We ran DFT-r2SCAN on a Ge3≡Ge• dangling bond near the GeO2/Ge(110) interface (0.9 Å into the Ge from interface 1, total charge 0, reaction: Ge• + H2 → Ge-H + H) (remark: one path at one site in one model; the released atom ends up bonded, not free; may include a change elsewhere in the stack; not checked against measurements) and found that its energy of the initial state relative to the neutral dangling bond alone and H2 in the gas is 0.05 eV, its energy of the transition state relative to the neutral dangling bond alone and H2 in the gas is 0.83 eV and its energy of the final state relative to the neutral dangling bond alone and H2 in the gas is 0.17 eV.

We ran r2SCAN+rVV10 on a Si dangling bond (backed by three O) near the interface of SiO2 on Si(001) under 1.5% biaxial compression (3.6 Å into the amorphous SiO2 from interface 2, total charge 0, reaction: Si• + H2 → Si-H + H) (remark: one path at one site in one model; the same calculation in HSE06 missed its lab check) and found that its energy of the initial state relative to the neutral dangling bond alone and H2 in the gas is -0.10 eV, its energy of the transition state relative to the neutral dangling bond alone and H2 in the gas is 0.36 eV, its energy of the final state relative to the neutral dangling bond alone and H2 in the gas is 0.27 eV and its reaction energy from separated reactants to separated products is 0.41 eV.

When a Si_2O≡Si• defect near the interface of the Al-doped HfO2/SiO2/Si(001) stack (0.4 Å into the Si from interface 4, the lower (001) face of Si against SiO2, total charge 0, reaction: Si• + H2 → Si-H + H) is calculated with RPBE (remark: one path at one site in one model; the released atom ends up bonded, not free; an end point may not be fully relaxed; the path dips below its start; the reactants have a lower arrangement; the same calculation in HSE06 missed its lab check), the energy of the initial state relative to the neutral dangling bond alone and H2 in the gas is 0.47 eV.